{"formula": "Rb3K2BaBr6", "sg": "C2/m", "xc": "r²SCAN+rVV10", "ħω_p (intraband, unscreened) [eV]": 1.83, "lowest unscreened intraband plasma energy over electric-field directions [eV]": 1.33, "lowest plasmon energy [eV]": 1.43, "interband threshold energy Eib [eV]": 5.89, "transparency window width above the plasmon energy [eV]": 4.47, "solar absorptance at zero transmittance [%]": 83}
{"formula": "Y6Al2CN", "sg": "Fm-3m", "xc": "r2SCAN meta-GGA", "ħω_p (intraband, unscreened) [eV]": 2.41, "lowest plasmon energy [eV]": 0.52, "interband threshold energy Eib [eV]": 0.71, "transparency window width above the plasmon energy [eV]": 0.20, "solar absorptance at zero transmittance [%]": 53, "luminous transmittance T_lum for a 10 nm thin film [%]": 22}
{"formula": "Sr4Ir2In3", "sg": "C2/m", "xc": "r2SCAN meta-GGA", "ħω_p (intraband, unscreened) [eV]": 2.86, "lowest unscreened intraband plasma energy over electric-field directions [eV]": 2.21, "lowest plasmon energy [eV]": 10.32, "localized surface plasmon resonance quality factor −ε1/ε2 at 633 nm": 0.30, "solar absorptance at zero transmittance [%]": 46, "luminous transmittance T_lum for a 10 nm thin film [%]": 38}
{"formula": "Mg3Au", "sg": "P63/mmc", "xc": "r2SCAN meta-GGA", "ħω_p (intraband, unscreened) [eV]": 5.77, "lowest unscreened intraband plasma energy over electric-field directions [eV]": 4.75, "lowest plasmon energy [eV]": 9.85, "localized surface plasmon resonance quality factor −ε1/ε2 at 633 nm": 0.50, "solar absorptance at zero transmittance [%]": 32, "luminous transmittance T_lum for a 10 nm thin film [%]": 18}
{"formula": "Pd4Ge", "sg": "Cmmm", "xc": "r2SCAN meta-GGA", "ħω_p (intraband, unscreened) [eV]": 5.28, "lowest unscreened intraband plasma energy over electric-field directions [eV]": 4.66, "localized surface plasmon resonance quality factor −ε1/ε2 at 633 nm": 0.20, "solar absorptance at zero transmittance [%]": 39, "luminous transmittance T_lum for a 10 nm thin film [%]": 27, "width of the energy range where the principal components of Re ε differ in sign [eV]": 0.00}
{"formula": "LaYPd5Si2", "sg": "P4/mmm", "xc": "r2SCAN meta-GGA", "ħω_p (intraband, unscreened) [eV]": 3.41, "lowest unscreened intraband plasma energy over electric-field directions [eV]": 3.19, "lowest plasmon energy [eV]": 12.83, "localized surface plasmon resonance quality factor −ε1/ε2 at 633 nm": 0.07, "solar absorptance at zero transmittance [%]": 42, "luminous transmittance T_lum for a 10 nm thin film [%]": 20}
{"formula": "Ti3MoZn", "sg": "Cmcm", "xc": "r2SCAN meta-GGA", "ħω_p (intraband, unscreened) [eV]": 2.55, "lowest unscreened intraband plasma energy over electric-field directions [eV]": 2.14, "lowest plasmon energy [eV]": 17.04, "localized surface plasmon resonance quality factor −ε1/ε2 at 633 nm": 0.12, "solar absorptance at zero transmittance [%]": 37, "luminous transmittance T_lum for a 10 nm thin film [%]": 16}
{"formula": "Sr2Cu6P3", "sg": "P-62m", "xc": "r2SCAN meta-GGA", "ħω_p (intraband, unscreened) [eV]": 2.69, "lowest unscreened intraband plasma energy over electric-field directions [eV]": 1.00, "lowest plasmon energy [eV]": 14.18, "interband threshold energy Eib [eV]": 0.39, "solar absorptance at zero transmittance [%]": 56, "luminous transmittance T_lum for a 10 nm thin film [%]": 37}
{"formula": "Sr2Pd4BiAs3", "sg": "P-4m2", "xc": "r2SCAN meta-GGA", "ħω_p (intraband, unscreened) [eV]": 3.83, "lowest unscreened intraband plasma energy over electric-field directions [eV]": 3.00, "lowest plasmon energy [eV]": 13.06, "localized surface plasmon resonance quality factor −ε1/ε2 at 633 nm": 0.92, "solar absorptance at zero transmittance [%]": 40, "luminous transmittance T_lum for a 10 nm thin film [%]": 55}
{"formula": "Sr2Pt4SnSb3", "sg": "P-4m2", "xc": "r2SCAN meta-GGA", "ħω_p (intraband, unscreened) [eV]": 4.51, "lowest unscreened intraband plasma energy over electric-field directions [eV]": 3.25, "lowest plasmon energy [eV]": 13.33, "localized surface plasmon resonance quality factor −ε1/ε2 at 633 nm": 0.29, "solar absorptance at zero transmittance [%]": 42, "luminous transmittance T_lum for a 10 nm thin film [%]": 37}
{"formula": "Hf8C4ON3", "sg": "R-3m", "xc": "r2SCAN meta-GGA", "ħω_p (intraband, unscreened) [eV]": 5.41, "lowest unscreened intraband plasma energy over electric-field directions [eV]": 4.83, "lowest plasmon energy [eV]": 20.38, "localized surface plasmon resonance quality factor −ε1/ε2 at 633 nm": 1.3, "solar absorptance at zero transmittance [%]": 35, "luminous transmittance T_lum for a 10 nm thin film [%]": 62}
{"formula": "Ba3Mg2Au4Ga2", "sg": "P-3m1", "xc": "r2SCAN meta-GGA", "ħω_p (intraband, unscreened) [eV]": 3.60, "lowest unscreened intraband plasma energy over electric-field directions [eV]": 3.10, "lowest plasmon energy [eV]": 8.05, "localized surface plasmon resonance quality factor −ε1/ε2 at 633 nm": 0.51, "solar absorptance at zero transmittance [%]": 35, "luminous transmittance T_lum for a 10 nm thin film [%]": 31}
{"formula": "Rh3CuIn2", "sg": "P4/mmm", "xc": "r2SCAN meta-GGA", "ħω_p (intraband, unscreened) [eV]": 4.57, "lowest unscreened intraband plasma energy over electric-field directions [eV]": 3.94, "lowest plasmon energy [eV]": 12.64, "localized surface plasmon resonance quality factor −ε1/ε2 at 633 nm": 0.07, "solar absorptance at zero transmittance [%]": 41, "luminous transmittance T_lum for a 10 nm thin film [%]": 24}
{"formula": "Tl3Au2Br7", "sg": "I4/mmm", "xc": "r²SCAN+rVV10", "ħω_p (intraband, unscreened) [eV]": 2.89, "lowest unscreened intraband plasma energy over electric-field directions [eV]": 0.17, "lowest plasmon energy [eV]": 1.60, "transparency window width above the plasmon energy [eV]": 0.58, "solar absorptance at zero transmittance [%]": 62, "luminous transmittance T_lum for a 10 nm thin film [%]": 86}
{"formula": "Y2Co5B4", "sg": "Fmmm", "xc": "r2SCAN meta-GGA", "ħω_p (intraband, unscreened) [eV]": 2.58, "lowest unscreened intraband plasma energy over electric-field directions [eV]": 2.22, "lowest plasmon energy [eV]": 16.34, "localized surface plasmon resonance quality factor −ε1/ε2 at 633 nm": 0.02, "solar absorptance at zero transmittance [%]": 46, "luminous transmittance T_lum for a 10 nm thin film [%]": 29}
{"formula": "Mg2Ir2B", "sg": "Immm", "xc": "r2SCAN meta-GGA", "ħω_p (intraband, unscreened) [eV]": 5.21, "lowest unscreened intraband plasma energy over electric-field directions [eV]": 4.29, "lowest plasmon energy [eV]": 18.82, "solar absorptance at zero transmittance [%]": 49, "luminous transmittance T_lum for a 10 nm thin film [%]": 49, "width of the energy range where the principal components of Re ε differ in sign [eV]": 0.00}
{"formula": "Nb5Mo4Zn", "sg": "P4/mmm", "xc": "r2SCAN meta-GGA", "ħω_p (intraband, unscreened) [eV]": 5.07, "lowest unscreened intraband plasma energy over electric-field directions [eV]": 3.49, "lowest plasmon energy [eV]": 11.17, "localized surface plasmon resonance quality factor −ε1/ε2 at 633 nm": 0.16, "solar absorptance at zero transmittance [%]": 35, "luminous transmittance T_lum for a 10 nm thin film [%]": 16}
{"formula": "U5Re3C8", "sg": "P4/mbm", "xc": "r2SCAN meta-GGA", "ħω_p (intraband, unscreened) [eV]": 1.74, "lowest unscreened intraband plasma energy over electric-field directions [eV]": 1.59, "lowest plasmon energy [eV]": 18.17, "solar absorptance at zero transmittance [%]": 47, "luminous transmittance T_lum for a 10 nm thin film [%]": 25, "width of the energy range where the principal components of Re ε differ in sign [eV]": 0.00}
{"formula": "ScHf3Si4", "sg": "Pm", "xc": "r2SCAN meta-GGA", "ħω_p (intraband, unscreened) [eV]": 3.09, "lowest unscreened intraband plasma energy over electric-field directions [eV]": 2.74, "lowest plasmon energy [eV]": 18.32, "solar absorptance at zero transmittance [%]": 47, "luminous transmittance T_lum for a 10 nm thin film [%]": 27, "width of the energy range where the principal components of Re ε differ in sign [eV]": 0.00}
{"formula": "Ca2Pt3Ga5", "sg": "Ibam", "xc": "r2SCAN meta-GGA", "ħω_p (intraband, unscreened) [eV]": 3.10, "lowest unscreened intraband plasma energy over electric-field directions [eV]": 2.54, "lowest plasmon energy [eV]": 13.62, "localized surface plasmon resonance quality factor −ε1/ε2 at 633 nm": 0.30, "solar absorptance at zero transmittance [%]": 42, "luminous transmittance T_lum for a 10 nm thin film [%]": 33}
{"formula": "TaWSe4", "sg": "P-6m2", "xc": "r²SCAN+rVV10", "ħω_p (intraband, unscreened) [eV]": 1.73, "lowest unscreened intraband plasma energy over electric-field directions [eV]": 0.64, "lowest plasmon energy [eV]": 21.44, "interband threshold energy Eib [eV]": 1.08, "solar absorptance at zero transmittance [%]": 67, "luminous transmittance T_lum for a 10 nm thin film [%]": 51}
{"formula": "La3TlC", "sg": "Pm-3m", "xc": "r2SCAN meta-GGA", "ħω_p (intraband, unscreened) [eV]": 2.23, "lowest plasmon energy [eV]": 7.18, "solar absorptance at zero transmittance [%]": 50, "luminous transmittance T_lum for a 10 nm thin film [%]": 29, "interband ε2 averaged over 800–2500 nm": 24}
{"formula": "La2IrAgZn4", "sg": "Amm2", "xc": "r2SCAN meta-GGA", "ħω_p (intraband, unscreened) [eV]": 3.35, "lowest unscreened intraband plasma energy over electric-field directions [eV]": 2.70, "lowest plasmon energy [eV]": 12.63, "localized surface plasmon resonance quality factor −ε1/ε2 at 633 nm": 0.19, "solar absorptance at zero transmittance [%]": 40, "luminous transmittance T_lum for a 10 nm thin film [%]": 24}
{"formula": "Yb(NH2)2", "sg": "I41/amd", "xc": "r2SCAN meta-GGA", "ħω_p (intraband, unscreened) [eV]": 1.40, "lowest unscreened intraband plasma energy over electric-field directions [eV]": 1.29, "lowest plasmon energy [eV]": 0.92, "transparency window width above the plasmon energy [eV]": 0.19, "solar absorptance at zero transmittance [%]": 85, "luminous transmittance T_lum for a 10 nm thin film [%]": 80}
{"formula": "Mg4Sn2Bi", "sg": "P21/m", "xc": "r2SCAN meta-GGA", "ħω_p (intraband, unscreened) [eV]": 4.43, "lowest unscreened intraband plasma energy over electric-field directions [eV]": 3.36, "lowest plasmon energy [eV]": 13.05, "localized surface plasmon resonance quality factor −ε1/ε2 at 633 nm": 0.37, "solar absorptance at zero transmittance [%]": 32, "luminous transmittance T_lum for a 10 nm thin film [%]": 17}
{"formula": "ZrNb2", "sg": "I4/mmm", "xc": "r2SCAN meta-GGA", "ħω_p (intraband, unscreened) [eV]": 5.56, "lowest unscreened intraband plasma energy over electric-field directions [eV]": 4.52, "lowest plasmon energy [eV]": 9.82, "localized surface plasmon resonance quality factor −ε1/ε2 at 633 nm": 0.34, "solar absorptance at zero transmittance [%]": 33, "luminous transmittance T_lum for a 10 nm thin film [%]": 22}
{"formula": "La2Zn7Al", "sg": "P-4m2", "xc": "r2SCAN meta-GGA", "ħω_p (intraband, unscreened) [eV]": 4.56, "lowest unscreened intraband plasma energy over electric-field directions [eV]": 3.86, "lowest plasmon energy [eV]": 12.82, "localized surface plasmon resonance quality factor −ε1/ε2 at 633 nm": 0.16, "solar absorptance at zero transmittance [%]": 38, "luminous transmittance T_lum for a 10 nm thin film [%]": 25}
{"formula": "La2Pd5Cu2", "sg": "P4/mmm", "xc": "r2SCAN meta-GGA", "ħω_p (intraband, unscreened) [eV]": 3.62, "lowest unscreened intraband plasma energy over electric-field directions [eV]": 3.51, "lowest plasmon energy [eV]": 9.71, "solar absorptance at zero transmittance [%]": 47, "luminous transmittance T_lum for a 10 nm thin film [%]": 25, "width of the energy range where the principal components of Re ε differ in sign [eV]": 0.00}
{"formula": "NbVNi6", "sg": "Pmm2", "xc": "r2SCAN meta-GGA", "ħω_p (intraband, unscreened) [eV]": 3.12, "lowest unscreened intraband plasma energy over electric-field directions [eV]": 2.55, "lowest plasmon energy [eV]": 10.08, "solar absorptance at zero transmittance [%]": 37, "luminous transmittance T_lum for a 10 nm thin film [%]": 10, "width of the energy range where the principal components of Re ε differ in sign [eV]": 0.00}
{"formula": "BaNi2P3", "sg": "Cmcm", "xc": "r2SCAN meta-GGA", "ħω_p (intraband, unscreened) [eV]": 3.27, "lowest unscreened intraband plasma energy over electric-field directions [eV]": 1.58, "lowest plasmon energy [eV]": 2.78, "transparency window width above the plasmon energy [eV]": 0.00, "localized surface plasmon resonance quality factor −ε1/ε2 at 633 nm": 0.14, "solar absorptance at zero transmittance [%]": 52}
{"formula": "HfNi4Al3", "sg": "P4/mmm", "xc": "r2SCAN meta-GGA", "ħω_p (intraband, unscreened) [eV]": 5.15, "lowest plasmon energy [eV]": 17.37, "solar absorptance at zero transmittance [%]": 44, "luminous transmittance T_lum for a 10 nm thin film [%]": 33, "width of the energy range where the principal components of Re ε differ in sign [eV]": 0.00, "interband ε2 averaged over 800–2500 nm": 26}
{"formula": "LaGeBi", "sg": "Cmcm", "xc": "r²SCAN+rVV10", "ħω_p (intraband, unscreened) [eV]": 4.74, "lowest unscreened intraband plasma energy over electric-field directions [eV]": 1.70, "lowest plasmon energy [eV]": 13.88, "solar absorptance at zero transmittance [%]": 42, "luminous transmittance T_lum for a 10 nm thin film [%]": 31, "width of the energy range where the principal components of Re ε differ in sign [eV]": 0.61}